Computed values

With r2SCAN, we obtain for La1 Pd1 [#63] a near-Fermi-level density of states (DOS, window half-width ≈ 0.2 eV) of 0.744 states/eV per atom and a mean Fermi velocity ⟨vF⟩ of 4.934 10⁵ m/s.
With r2SCAN, we obtain for TaCoPt2Al4 [P4/mmm] (on the lattice of TaCoNi2Al4) a near-Fermi-level density of states (DOS, window half-width ≈ 0.2 eV) of 0.330 states/eV per atom, a spin polarization near EF of 0.08 % and a maximum site-projected spin moment of 0.846 μ_B.
With r2SCAN, we obtain for La1 O1 Se2 Te1 [#129] ((001)-plane biaxial strain: +2.25%, cell clamped out of plane) a near-Fermi-level density of states (DOS, window half-width ≈ 0.2 eV) of 0.167 states/eV per atom and a mean in-plane normal stress in the tension-positive convention of 3.842 GPa.
Calculations on Al1 As2 Ga3 N2 [#6] (biaxial ε∥ = -1%, (001) plane) with MS0 yield a near-Fermi-level density of states (DOS, window half-width ≈ 0.2 eV) of 0.026 states/eV per atom.
Calculations on In1 Rh1 U1 [#189] (biaxial ε∥ = +1%, (0001) plane) with PBEsol+SOC yield a near-Fermi-level density of states (DOS, window half-width ≈ 0.2 eV) of 1.879 states/eV per atom, a maximum site-projected spin moment of 1.432 μ_B and a magnitude of the largest atomic orbital magnetic moment of 1.990 μ_B.
Calculations on VRh [P4/mmm] with PBEsol yield a near-Fermi-level density of states (DOS, window half-width ≈ 0.2 eV) of 1.075 states/eV per atom and a mean Fermi velocity ⟨vF⟩ of 4.447 10⁵ m/s.
Calculations on Ga3 Ir2 Mg2 [#12] (biaxial ε∥ = -1.2%, (001) plane) with mBEEF yield a near-Fermi-level density of states (DOS, window half-width ≈ 0.2 eV) of 0.356 states/eV per atom.
Calculations on Nb6Sn2As [P-62m] (on the lattice of Hf6Sn2As) with PBEsol yield a near-Fermi-level density of states (DOS, window half-width ≈ 0.2 eV) of 0.948 states/eV per atom.
Calculations on LaP [Pm-3m] with N12 yield a near-Fermi-level density of states (DOS, window half-width ≈ 0.2 eV) of 0.422 states/eV per atom.
With PBEsol, we obtain for Co5Si [Cmmm] a near-Fermi-level density of states (DOS, window half-width ≈ 0.2 eV) of 1.216 states/eV per atom, a spin polarization near EF of -36.89 %, a maximum site-projected spin moment of 1.249 μ_B, a MCA energy (positive for easy-axis anisotropy) of -0.004 meV atom⁻¹, a MAE density (easy axis if positive) of -0.055 MJ/m³ and an orbital contribution to the magnetic moment of the most magnetic element of 0.046 μ_B.
Calculations on C4 Si1 Ta2 V1 [#156] (using the Ta₂NbSiC₄ cell parameters) with MS-B86bl yield a near-Fermi-level density of states (DOS, window half-width ≈ 0.2 eV) of 0.532 states/eV per atom.
With OFR2, we obtain for NbMnPtAl [F-43m] a near-Fermi-level density of states (DOS, window half-width ≈ 0.2 eV) of 0.772 states/eV per atom, a mean Fermi velocity ⟨vF⟩ of 2.369 10⁵ m/s, a spin polarization near EF of 54.99 % and a maximum site-projected spin moment of 0.809 μ_B.
Calculations on Mg2 Sc2 Ta1 [#139] with OFR2 yield a near-Fermi-level density of states (DOS, window half-width ≈ 0.2 eV) of 0.978 states/eV per atom.
Calculations on Ni7 Pt1 [#187] with LDA yield a near-Fermi-level density of states (DOS, window half-width ≈ 0.2 eV) of 1.861 states/eV per atom, a spin polarization near EF of -76.81 %, a Voigt–Reuss–Hill shear modulus of 88.31 GPa, an E_VRH of 237.7 GPa, an elastic stiffness constant C11 of 402.6 GPa and an elastic stiffness constant C12 of 195.9 GPa.
With BEEF-vdW, we obtain for Al2 Co1 Cu1 [#123] a near-Fermi-level density of states (DOS, window half-width ≈ 0.2 eV) of 0.339 states/eV per atom, a mean Fermi velocity ⟨vF⟩ of 6.265 10⁵ m/s, a spin polarization near EF of 4.61 % and a maximum site-projected spin moment of 0.583 μ_B.
Calculations on Cu4 Ge1 Hf3 Si1 [#174] with vdW-DF-C09 yield a near-Fermi-level density of states (DOS, window half-width ≈ 0.2 eV) of 0.324 states/eV per atom.
Calculations on CrMn2Co [Fm-3m] (+1.6% biaxial strain in the (110) plane) with PBEsol (remark: doubtful) yield a near-Fermi-level density of states (DOS, window half-width ≈ 0.2 eV) of 0.355 states/eV per atom, a mean Fermi velocity ⟨vF⟩ of 3.277 10⁵ m/s, a spin polarization near EF of 23.92 %, a maximum site-projected spin moment of 2.437 μ_B, a MCA energy (positive for easy-axis anisotropy) of -0.005 meV atom⁻¹ and a MAE density (easy axis if positive) of -0.075 MJ/m³.
Experimentally, unstrained FePt3 (Pm-3m) has an ordered moment of 3.3 μB (for Fe). With SCAN, we obtain for L12 FePt3 [Pm-3m] (+1.6% uniaxial strain along [111]) (remark: not the ground state) a near-Fermi-level density of states (DOS, window half-width ≈ 0.2 eV) of 0.812 states/eV per atom, a mean Fermi velocity ⟨vF⟩ of 4.128 10⁵ m/s, a spin polarization near EF of -19.41 % and a maximum site-projected spin moment of 3.552 μ_B.
Calculations on V2MoO6 [P-31m] (on the lattice of Nb2MoO6) with r2SCAN yield a near-Fermi-level density of states (DOS, window half-width ≈ 0.2 eV) of 0.334 states/eV per atom, a spin polarization near EF of 100 % and a maximum site-projected spin moment of 1.544 μ_B.
Calculations on Al2 Co1 Cu3 Hf2 [#156] (-1.6% strain applied along the [112̄0] axis) with r2SCAN+rVV10 yield a near-Fermi-level density of states (DOS, window half-width ≈ 0.2 eV) of 0.476 states/eV per atom, an elastic strain energy of 2.568 meV atom⁻¹ and an applied uniaxial stress (σ > 0 for tension) of -3.503 GPa.
Calculations on Sc3Mn2IrSnGe2 [Amm2] (+1.5% uniaxial strain along [010]) with PBEsol yield a near-Fermi-level density of states (DOS, window half-width ≈ 0.2 eV) of 0.726 states/eV per atom, a spin polarization near EF of -29.01 %, a maximum site-projected spin moment of 2.671 μ_B, an elastic strain energy of 1.348 meV atom⁻¹ and an applied uniaxial stress (σ > 0 for tension) of 1.595 GPa.
With r2SCAN, we obtain for Y4PtTe3 [Cmmm] a near-Fermi-level density of states (DOS, window half-width ≈ 0.2 eV) of 0.574 states/eV per atom.
Calculations on Mn2C [Pnnm] with PBEsol yield a near-Fermi-level density of states (DOS, window half-width ≈ 0.2 eV) of 1.213 states/eV per atom, a spin polarization near EF of 39.51 % and a maximum site-projected spin moment of 1.523 μ_B.
With PBEsol, we obtain for Al5 Ge1 Pt4 [#65] a near-Fermi-level density of states (DOS, window half-width ≈ 0.2 eV) of 0.305 states/eV per atom.